{"formula": "low-density a-InGaZnO4 (ρ = 5.24 g/cm³)", "case": "In atom (with a share of the trapped electrons; neighbours O at 2.14, 2.22 and 2.27 Å; nearest metal Zn at 2.80 Å; 3.99 Å from the defect) at interstitial H (charge -1; as a hydroxyl; nearest metals Ga at 2.3 Å, Zn at 2.6 Å, Ga at 2.7 Å, Ga at 3.0 Å and In at 3.6 Å)", "xc": "LAK ΔSCF on r2SCAN geometries", "remark": "not checked against measurements; a learned potential made the glass; metals trap two of the electrons, and in HSE06 such forms are almost never as stable as charge +1; without the cell's charged background, about 0.2 eV higher per unit of positive charge", "core-level In 3d binding-energy shift (relative to its element's mean in the defect-free film) [eV]": -0.21}